bare Ir(111), ordered monolayer of the alcohol C12H26O (R-OH → RO* + ½ H2, R = dodecyl), 4.49 molecules per nm², 2 per cell by rev-vdW-DF2 (remark: this kind of calculation missed its lab check; such tilts were far too large) -> average tail tilt angle from the surface normal 38 °
amorphous In-Ga oxide (In:Ga = 1:2), Ga atom (bonded to 5 O at 1.87 to 2.12 Å) (the higher in coupling of 2 such), defect-free, quenched sample 3 by HSE06 on r²SCAN geometries (remark: such values missed their lab check; a learned potential made the glass) -> ⁷¹Ga C_Q -13.0 MHz
Cu(Me-amd) + CH3 → Cu(CH3NC(CH3)NCH2) + CH4 in the gas phase, Me-amd: N,N'-dimethylacetamidinate by ωB97X-D3(BJ) -> Δ‡S at 298 K and 1 bar (doublet PES, referenced to separated reactants) -156.3 J/(mol K), ZPVE term in the enthalpy barrier for the doublet channel with respect to infinitely separated reactants 0.9 kJ/mol
atomic I adsorbed on δ-Ni2Si(100) (indexed with b < a < c, Ni termination) pre-dosed to 2.9 PF3 per nm², surface cell area 1.05 nm² by rev-vdW-DF2 -> nearest-neighbour I_ads–Ni_surf distance 2.56 Å
amorphous ternary oxide containing indium and zinc in a mole ratio of 1 to 3, O atom (bonded to 1 In and 3 Zn; to 3 Zn without the defect; 2.45 Å from the defect) at interstitial H (charge -1; as H on metal; nearest metals Zn at 1.6 Å, Zn at 1.7 Å, Zn at 2.8 Å, Zn at 3.1 Å and Zn at 3.2 Å) by r²SCAN (remark: such values missed their lab check; a learned potential made the glass; usually not the lowest form at this charge; includes a lasting rearrangement of the glass) -> ¹⁷O quadrupolar coupling constant C_Q 2.39 MHz, η (EFG) 0.81
gas-phase reaction WO(OH)2F2 + H2O → WO(OH)3F + HF by r²SCAN-D4//ωB97X-D3(BJ) (remark: the same calculation in ωB97M-V missed its lab check on activation energies; the saddle lies below the separated products) -> activation enthalpy at 298 K relative to the separated reactants on the singlet surface -10.3 kJ/mol
CoAl in Pm-3m, in compression along [111], other stresses relaxed by RPBE (remark: past the first instability in r2SCAN) -> σ_true (compression positive) at compressive strain ε = 18% 133.1 GPa, σ_true (compression positive) at compressive strain ε = 20% 161.6 GPa, σ_true (compression positive) at compressive strain ε = 22% 193.7 GPa, σ_true (compression positive) at compressive strain ε = 24% 229.1 GPa, σ_true (compression positive) at compressive strain ε = 26% 269.1 GPa, σ_true (compression positive) at compressive strain ε = 28% 315.3 GPa
Ga dangling bond with three N back-bonds plus an added S atom near the interface between SiO2 and the polar faces of GaN, 0.7 Å inside GaN from interface 1, SiO2/GaN on the (0001) Ga face by HISS (remark: one site in one model; a metastable level in HSE06; a lower structure may be missing; the passivant also bonds to other atoms; includes a wider rearrangement of the stack; its depth differs with its charge; the same calculation in HSE06 missed its lab check) -> +3/+2 CTL relative to the GaN VBM 0.06 eV
metathesis reaction SiH3I + AlH3 → SiH4 + AlH2I in the gas phase by ωB97M-V//ωB97X-D3(BJ) (remark: not checked against measurements) -> activation enthalpy at 298 K relative to the separated reactants on the singlet surface 8.3 kJ/mol
outward H diffusion at Mo(111), surface coverage of 9.7 H atoms per nm², 5 per supercell, most weakly adsorbed atom going from its most favorable site no deeper than 2.15 Å to its most favorable surface site, the rest left on the surface by BEEF-vdW on rescaled rev-vdW-DF2 geometries (remark: not checked against measurements) -> overall energy barrier without zero-point correction 0.25 eV
TaC in Fm-3m, Br at a vacancy trap on the C sublattice by PBEsol on rescaled r²SCAN geometries (remark: not checked against measurements; the small cell strains the interstitial, raising its energy) -> log10 of the vacancy concentration per host atom required to trap 50% of the Br at 100 °C -74.4, log10 of the vacancy concentration per host atom required to trap 50% of the Br at 400 °C -40.9, log10 of the vacancy concentration per host atom required to trap 50% of the Br at 800 °C -25.4
Si0.5Ge0.5(100)-(2×1), with one H on each dimer atom, Cl atom (in Cl3In; bonded to In; one of 2 alike) of reacted InCl3 (inserted into a surface Ge-Si bond), coverage 0.82 per nm² by r²SCAN+rVV10 (remark: one random arrangement of the alloy; other products may be lower) -> bond distance R(Cl–In) 2.35 Å, vertical distance above the highest heavy atom of the adsorbate-free surface 3.5 Å
the first transition state in the aqueous cleavage of the Si-H bond of SiH2(GeH3)-H (a cluster model of SiGe) by OH⁻ with N(CH3)4⁺, 3 further explicit waters, etchant at 1 mol/L, its parts already together, associative path; at this point: Si-O forms by ωB97M-V/SMD//B3LYP-D4 -> Si-H Wiberg bond order (bond to the leaving group) 0.94, net atomic charge of the silicon centre from intrinsic atomic orbitals 0.47 e, leaving-hydrogen IAO charge -0.15 e, Si-O WBO (bond being formed) 0.14
Al,H-codoped polar orthorhombic Hf0.5Zr0.5O2 (Pca2₁) with Al on 3.12% of cation sites and H on 1.56% of anion sites, unstressed, one Zr16Hf15AlO63H SQS, +P to −P along the lowest unconstrained path located, 32 f.u. switched by HSE06 on r²SCAN+rVV10 geometries (remark: not checked against measurements) -> activation barrier for ferroelectric switching 45.1 meV per formula unit
the gas-phase silylation NiCl2 + Si2Cl6 → Ni(SiCl3)Cl + SiCl4 by PBE0-D3(BJ)//ωB97X-D3(BJ) (remark: not checked against measurements; spin-contaminated) -> activation enthalpy at 298 K relative to the separated reactants on the singlet surface 82.9 kJ/mol
ZnInGaO4 in R3m, P at the O position, ordered model, (3 Ga + 1 Zn)-coordinated O site, charge +1, P relaxed off the site, no free-carrier scattering, 1e20 defects/cm³, 300 K, relaxation-time approximation by r²SCAN + T-matrix and Boltzmann transport (remark: this method missed its lab check on dopants that give free carriers; the defect's scattering is probably a little low; the real, disordered material conducts heat much less well) -> cutoff phonon mean free path for 50% accumulation of κ_lat 240 nm
reaction Sc(Me-amd)3* → Sc(Me-amd)2* + Me-amd* on Al/Sc-terminated Al3Sc(111) precovered with 6.9 H per nm², 2.03 nm² cell, Me-amd: N,N'-dimethylacetamidinate by harmonic transition-state theory on RPBE//rev-vdW-DF2 (remark: the layer rearranges into a higher form than its reference, and a lower one may exist; the search may have missed a lower arrangement of the layer; may be too fast, as any rise to the separated fragments isn't counted; the reactant is unbound in this method, so this means little) -> 200 °C forward rate constant, log10(k/s⁻¹) 12.8, 300 °C forward rate constant, log10(k/s⁻¹) 12.8, 400 °C forward rate constant, log10(k/s⁻¹) 12.8
NiSi in Pnma, C_Ni–N_Ni defect pair, with both C and N off-center,, MnP-type structure, 96-site supercell, pair separation 2.58 Å (ideal site separation 2.65 Å), no shared host neighbours, C coordinated by 3 Si and 1 Ni, N by 3 Si by RPBE on rescaled r²SCAN geometries (remark: not checked against measurements; may include binding to the vacancies beside the guests; the interaction reaches far, so further shells and periodic images may matter) -> binding energy (positive for attraction) 1.094 eV
MgAl2O4 spinel in Fd-3m, Pb on Al's site, with the pure elements as reservoirs by HSE (remark: not checked against measurements) -> defect formation energy E^f for a mid-gap Fermi level 8.49 eV, lowest-formation-energy charge state at midgap 1 e, formation energy at the VBM for charge state +1 4.90 eV, formation energy at the VBM for charge state -1 12.96 eV, formation energy at the VBM for charge state -2 20.08 eV
the reaction TaBr5* → TaBr4* + Br* on Al-terminated Al3Ta(110) precovered with 7.2 Br per nm², 1.4 nm² cell by harmonic transition-state theory on r²SCAN+rVV10//rev-vdW-DF2 (remark: the same calculation in rev-vdW-DF2 missed its lab check on clean surfaces' barriers; the layer has a lower arrangement that the search missed; the surface itself rearranges; the layer rearranges into a higher form than its reference, and a lower one may exist; may include a further rebuilding of the surface; only an estimate, as no saddle converged; may be too fast, as any rise to the separated fragments isn't counted) -> log10 of the reactive sticking probability at 300 °C, assuming no blocking by the layer -9.1
amorphous mixed oxide of indium, gallium and zinc in the atomic proportions 1:1:2, O atom (bonded to 2 In, 1 Ga and 1 Zn; 2.97 Å from the defect) at an O vacancy (charge 0; the missing O was bonded to 1 In, 1 Ga and 2 Zn; nearest metals Zn at 1.8 Å, In at 1.9 Å, Zn at 1.9 Å, Ga at 2.5 Å and Zn at 3.4 Å) by HSE06 on r²SCAN geometries (remark: such values missed their lab check; a learned potential made the glass) -> ¹⁷O quadrupolar coupling constant C_Q 3.64 MHz
tetragonal (P42/nmc) ZrO2 with Sn on 6.25% of the cation sites, clamped to the polar phase's (111) plane at +2% biaxial strain, in its own lowest orientation, one quasi-random Zr30Sn2O64 cell by LDA (remark: the same calculation in r2SCAN+rVV10 missed its lab check; the tetragonal cell is distorted, and is tetragonal only on average) -> ΔE relative to the polar Pca2_1 film 5.0 meV per formula unit
ZrSiO4 in I4_1/amd, missing O atom neighboring N at the O position, charge 0, spin 1/2, about Cs symmetry, nucleus: Zr with 1 N at 2.11 Å and 7 O at 2.14 to 2.34 Å, 3.55 Å from the atom with the most spin by DD-PBE0 on HSE06 geometries (remark: this charge is never the stable one; the isotropic part is numerically unsure by about 3 MHz; the isotropic part lacks core polarization) -> a_iso(⁹¹Zr) -39.7 MHz
H-covered GaN(000-1), reaction AlCH3(g) + H* → AlH(CH3)* (insertion in a surface bond) at a surface N atom, H on three top atoms in four, 1.05 nm² cell by r²SCAN+rVV10 (remark: not checked against measurements) -> E_ads before reaction (negative = bound) -1.79 eV, energy of reaction, from isolated reactants to product -3.03 eV
adsorbate-free Al(111) surface, ordered monolayer of the phosphonic acid C6H7O3P (R-PO(OH)2 → RPO3H* + ½ H2, R = phenyl), 4.15 molecules per square nanometre, with 2 in the computational cell by rev-vdW-DF2 (remark: this kind of calculation missed its lab check) -> monolayer thickness (top atom of the uncoated surface to top atom of the molecules, excluding H) 7.0 Å
inward hopping of C atoms at the stepped (211) facet of Rh, 1.4 × 10¹⁴ C atoms/cm², migration from the most favorable site no deeper than 2.15 Å to the most favorable one 2.15–4.3 Å deep by RPBE on rescaled rev-vdW-DF2 geometries (remark: the same calculation in rev-vdW-DF2 missed its lab check) -> overall energy barrier without zero-point correction 1.88 eV
zinc-blende CdTe in F-43m, missing Cd atom neighboring F at the Te position, charge +1, Cs symmetry, atom: the defect's F, with 2 Cd as neighbours by r²SCAN (remark: the structure may be metastable in r2SCAN) -> Einstein wavenumber ν̃_E in the stiffest direction with the remaining atoms held fixed 350 cm^-1, Einstein-oscillator wavenumber ν̃_E for one atom vibrating along its second-stiffest axis in an otherwise rigid lattice 179 cm^-1, Einstein wavenumber along the softest principal axis (all other atoms fixed) 108 cm^-1
single Cs atom on freestanding graphene with a divacancy reconstructed into three pentagons and three heptagons by HSE06+rVV10 on r²SCAN+rVV10 geometries (remark: not checked against measurements) -> trans-sheet penetration energy barrier measured from the as-landed position 14.58 eV
Nb4N3 in I4/mmm, O at a vacancy trap on the Nb sublattice, the lowest of the inequivalent Nb sites, O next to 5 Nb, host N displaced off the lattice sites by r²SCAN (remark: not checked against measurements; the lowest interstitial has a host atom off its site, which may take a high barrier to reach; in the undisturbed crystal it would dissolve less, bind to vacancies more strongly and perhaps move faster) -> interstitial O–vacancy binding energy without zero-point correction (positive = attractive) 1.43 eV, vacancy trapping energy of interstitial oxygen with zero-point correction (positive when trapping is favorable) 1.42 eV
gas-phase dissociative electron attachment e⁻ + Rh(iPr-amd)(C2H4) → Rh(iPr-amd)⁻ + C2H4, iPr-amd: N,N'-diisopropylacetamidinato by ωB97M-V//ωB97X-D3(BJ) (remark: not checked against measurements; a ground state's spin is unsure) -> thermochemical threshold at 0 K 1.52 eV
gaseous Se(NEtMe)2, name: bis(ethylmethylamido)selenium by CCSD(T)//ωB97X-D3(BJ) (remark: not checked against measurements; the ion is at best metastable) -> adiabatic ionization energy (AIE) 7.18 eV
Ti diffusion along the coincidence interface of Rh(111) with Ta-terminated WC-type TaN(0001), surface cell ratio 16:13, misorientation 13.9°, ε1 = 1.5% and ε2 = 1.5% in TaN by r²SCAN (remark: this method missed its lab check; an idealized interface) -> energy of the segregated solute minus that at its most stable site in bulk Rh 0.19 eV